{"compound": "Sr2Zr10Bi2N5", "space_group": "I-4m2", "system": "interstitial He", "method": "r2SCAN", "binding energy of one added He atom [eV]": -0.66, "volume that one added He atom takes up [Å³]": 4.8, "change of the cell's net moment with one He atom added [μB]": 0.00}
{"compound": "Pt2SbTe", "space_group": "Pmmn", "system": "H interstitial", "method": "r2SCAN", "binding energy of one added H atom [eV]": 0.16, "volume that one added H atom takes up [Å³]": 12.5, "change of the cell's net moment with one H atom added [μB]": 0.00}
{"compound": "Pb3Zr8C7", "space_group": "P-6m2", "method": "r2SCAN", "energy of formation [eV/atom]": -0.83}
{"compound": "Pt3Pd4Ni2", "space_group": "I4mm", "method": "r2SCAN", "size of the spin polarisation at Fermi level [%]": 49, "lead of parallel spins over the best other order [meV per magnetic atom]": 6}
{"compound": "BeLa2O4", "space_group": "Pnma", "method": "HSE06", "computed least direct gap [eV]": 4.40, "density [g/cm³]": 5.58}
{"compound": "Cu2Ni9V3", "space_group": "Cmmm", "system": "(151) face", "method": "r2SCAN", "work function [eV]": 4.78}
{"compound": "BeSi4Te", "space_group": "P3m1", "system": "(0001) face", "method": "r2SCAN+rVV10", "remark": "may be polar", "surface energy [J/m2]": 1.16}
{"compound": "VMoO5", "space_group": "P4/n", "method": "r2SCAN+rVV10", "bulk modulus [GPa]": 36}
{"compound": "kotoite-type Cd3B2O6", "method": "an optimally tuned hybrid with spin-orbit coupling", "computed band gap [eV]": 4.37}
{"compound": "LuCaSi2", "space_group": "Pmma", "method": "r2SCAN", "volume [Å³/atom]": 21.6}
{"compound": "Sc2NH2F5", "space_group": "C2", "method": "r2SCAN", "hole self-trapping energy [eV]": 1.68, "depth of the self-trapped hole's level [eV]": 3.65}
{"compound": "Tl4SeCl2", "space_group": "I-42d", "system": "(112) surface", "method": "r2SCAN+rVV10", "surface energy [J/m2]": 0.28}
{"compound": "FeSrO4", "space_group": "I41/a", "method": "r2SCAN", "bulk modulus [GPa]": 77}
{"compound": "NaKB2Te2O10", "space_group": "Pna21", "method": "HSE06", "computed band gap [eV]": 4.31}
{"compound": "Bi16Se3", "space_group": "R-3m", "method": "optB88-vdW", "density [g/cm³]": 8.97, "energy above competing phases [meV/atom]": 18, "states at Fermi level [per eV per atom]": 0.14}
{"compound": "AcCu3", "space_group": "Pnma", "system": "(110) surface", "method": "r2SCAN+rVV10", "surface energy [J/m2]": 1.10}